DFT results

## diamond cubic Si (space group #227), complex of N on a lattice site and a N interstitial defect, charge 0, C2 symmetry, local vibrational mode: the 2nd highest of 4, shared by the defect's N and N
PBEsol at r2SCAN's lattice results
harmonic vibrational frequency (64-site supercell, single k-point): 763 cm⁻¹

## amorphous SiO$_2$ surface with 4.1 OH groups per nm², gain peak (mostly the bend of OH bonded to Si) in the infrared difference spectrum (after less before, reacting groups only, field normal to the surface, 20 cm-1 line width) of the step O-H* + Si(nPr)(OMe)3 → O-Si(nPr)(OMe)2* + MeOH, cell area 1.5 nm²
r2SCAN+rVV10 results
remark: such values missed their lab check in r2SCAN+rVV10; one small patch, and a learned potential made the glass; the product may have lower forms
harm. freq.: 1064 cm⁻¹

## β-Si$_3$N$_4$(0001) (NH$_2$: 6.0 nm⁻², NH: 6.0 nm⁻²), band of the antisymmetric deformation of CH3 bonded to N (mixed with the antisymmetric deformation of CH3 bonded to C; scissor of CH2 bonded to C and N; 6 modes per cell) at the reacting site after the step N-H* + Hf(NEtMe)4 → N-Hf(NEtMe)3* + HNEtMe, cell area 1.5 nm²
rev-vdW-DF2 results
remark: such values missed their lab check in r2SCAN+rVV10; the product may have lower forms
intensity-weighted mean harmonic frequency: 1433 cm⁻¹

## Si0.5Ge0.5(100)-(2×1), with one H on each dimer atom, band of the Si-H stretch of SiH bonded to two Ge and Si (one mode per cell) at the reacting site after the step Si-H* + Hf(NMe2)4 → Si-Hf(NMe2)3* + HNMe2, 1.2 nm² cell
rev-vdW-DF2 results
remark: one random arrangement of the alloy; the product may have lower forms
harm. freq.: 2059 cm⁻¹

## wurtzite AlN, complex of a Sc substitutional on Al and a H interstitial defect, charge +1, Cs symmetry, local vibrational mode: the highest of 3, mainly a stretch of N-H
DFT-r2SCAN results
harm. freq.: 3269 cm⁻¹
wavenumber ν̃ in the harmonic approximation for ²H on the defect's H site: 2387 cm⁻¹
ν̃_harm (¹⁴N → ¹⁵N at an N 1.03 Å from the defect H): 3262 cm⁻¹

## gaseous PbI3⁻, singlet, anion of: lead triiodide
ωB97X-D3(BJ) results
harmonic frequency ω_1 (of 6 modes, lowest first): 42 cm⁻¹
harmonic frequency ω_2 (of 6 modes, lowest first): 43 cm⁻¹
harmonic frequency ω_3 (of 6 modes, lowest first): 53 cm⁻¹
harmonic frequency ω_4 (of 6 modes, lowest first): 150 cm⁻¹
harmonic frequency ω_5 (of 6 modes, lowest first): 151 cm⁻¹
harmonic frequency ω_6 (of 6 modes, lowest first): 160 cm⁻¹

## (0001)-oriented α-Al$_2$O$_3$ with a hydroxylated surface (15.3 bridging OH sites/nm²), band of the symmetric Mo-F stretch of F bonded to Mo (mixed with the bend of OH bonded to two Al; one mode per cell) at the reacting site after the step O-MoF5* + H2O → O-MoF4(OH)* + HF (earlier: MoF6 binds at O-H and loses F as HF), cell area 1.4 nm²
rev-vdW-DF2 results
remark: such values missed their lab check in r2SCAN+rVV10; the product may have lower forms; less sure, as it couples to atoms that were held
harm. freq.: 614 cm⁻¹

## bare molybdenum (110) substrate, band of the symmetric N-H stretch of NH2 bonded to two Mo (one mode per cell) at the reacting site after the step NH3 → NH2* + H* (NH3 dissociates at a bond to H), cell area 1.1 nm²
rev-vdW-DF2 results
remark: such values missed their lab check in r2SCAN+rVV10; the product may have lower forms
harm. freq.: 3310 cm⁻¹

## monoclinic HfO2 (space group P21/c), vacancy of Hf next to interstitial H, charge -1, at a 3-fold site of O, C1 symmetry, local vibrational mode: the 3rd highest of 3, shared by the defect's O and H
PBEsol at r2SCAN's lattice results
remark: its lab check passed, but had no case like this; the structure may be metastable in r2SCAN; the structure changed as it relaxed
harm. freq.: 850 cm⁻¹

## zinc blende ZnTe, complex of a N substitutional on Te and a H interstitial defect, charge 0, C3v symmetry, local vibrational mode: the highest of 5, mainly a stretch of N-H
HSE06 at r2SCAN's lattice results
harmonic vibrational frequency (64-site supercell, single k-point): 3433 cm⁻¹

## HfZrO$_4$ (space group #7), complex of a H interstitial defect and an O self-interstitial, polar orthorhombic phase, Hf and Zr in alternate (001) planes, charge -1, at a 3-fold site of O, C1 symmetry, local vibrational mode: the 2nd highest of 3 found about its light atoms, a bend or wag of H across its bond to O
PBEsol at r2SCAN's lattice results
remark: further local modes may be missing
harm. freq.: 1103 cm⁻¹

## diamond (C), complex of a C self-interstitial and a C self-interstitial, charge +1, C2h symmetry, local vibrational mode: the 2nd highest of 5 found about its light atoms, shared by the defect's C and C
RPBE at r2SCAN's lattice results
remark: the defect has a further local mode, which wasn't calculated
harm. freq.: 1941 cm⁻¹

## cubic Sc$_2$O$_3$ (space group #206), complex of a N substitutional on O and a H interstitial defect, charge 0, C1 symmetry, local vibrational mode: the 2nd highest of 2, a bend or wag of H across its bond to N
DFT-r2SCAN results
harm. freq.: 933 cm⁻¹

## Si2N2O (space group Cmc21), vacancy of O next to interstitial H, charge +1, Cs symmetry, local vibrational mode: the 2nd highest of 2, a bend or wag of H across its bonds to Si and Si, in a phonon gap
HSE06 at r2SCAN's lattice results
remark: its lab check passed, but had no case like this; the H fills the vacancy
harm. freq.: 840 cm⁻¹

## gaseous InClBr2, name: dibromochloroindium
ωB97X-D3(BJ) results
harmonic frequency ω_1 (of 6 modes, lowest first): 64 cm⁻¹
harmonic frequency ω_2 (of 6 modes, lowest first): 82 cm⁻¹
harmonic frequency ω_3 (of 6 modes, lowest first): 90 cm⁻¹
harmonic frequency ω_4 (of 6 modes, lowest first): 249 cm⁻¹
harmonic frequency ω_5 (of 6 modes, lowest first): 307 cm⁻¹
harmonic frequency ω_6 (of 6 modes, lowest first): 398 cm⁻¹

## hydroxyl-covered monoclinic ZrO$_2$($\bar{1}$11) with 4.5 bridged OH groups per nm², band of the bend of OH bonded to two Zr (one mode per cell) at the reacting site before the step O-H* + SiMe3(NMe2) → O-SiMe3* + HNMe2, cell area 1.3 nm²
r2SCAN+rVV10 results
remark: such values missed their lab check in r2SCAN+rVV10
harm. freq.: 767 cm⁻¹
harmonic wavenumber after deuteration (H → D): 568 cm⁻¹

## H-covered Ge(111), band of the Ge-H stretch of GeH bonded to three Ge (one mode per cell) at the reacting site before the step AsH3(g) + H* → AsH2* + H2(g) (at a surface Ge atom), 1.2 nm² cell
rev-vdW-DF2 results
harm. freq.: 1950 cm⁻¹

## 4H-SiC, complex of a Cl substitutional on C and an O interstitial defect, 4H polytype, charge +3, C1 symmetry, local vibrational mode: the only one, an asymmetric C-O-Si stretch
RPBE at r2SCAN's lattice results
remark: the structure may be metastable in r2SCAN
harm. freq.: 1160 cm⁻¹

## clean AlAs(110), band of the skeletal bend at C bonded to As and three C (mixed with the bend of AsH bonded to Al and C; bend of AsH bonded to three Al; the 2nd highest in wavenumber of 3 such; one mode per cell) at the reacting site after the step AsH2C(CH3)3(g) → AsHC(CH3)3* + H* (at two bonded surface atoms (bare Al and bare As)), cell area 1.4 nm²
DFT-PBEsol results
remark: the product may have lower forms
harm. freq.: 503 cm⁻¹